CrGeO4 in I4_1md, no. 109, (110) facet, slab thickness = 8.8 Å
functional: HSE06
remark: doubtful
theoretical bandgap energy: 0.52 eV

Cu3Au-type CrPt3, germanium substituting for platinum, 16.7% Ge doping
functional: PBEsol
a-axis lattice constant: 3.873 Å
average distance from the dopant site to its 12 nearest neighbors: 2.738 Å
volume change per atom: 0.845 %

Co2Pt in C2/m, no. 12, (100) facet, slab thickness = 15.4 Å
functional: HSE06
theoretical bandgap energy: 0.00 eV

c-boron nitride, fluorine substituting for nitrogen, 1 of 16 replaced
functional: r2SCAN
theoretical largest energy gap near the Fermi level: 3.177 eV
theoretical highest occupied to lowest unoccupied eigenvalue gap: 0.000 eV
measured: undoped BN (cubic, F-43m): band gap = 6.17 eV (single crystal, indirect, estimated from luminescence, cathodoluminescence)